First-principles data

1. ordered GaAl0.5In0.5O3 [Cm]: DFT-PBE energy of mixing from GaAlO3 and GaInO3 in the Cm structure -21.60 meV/atom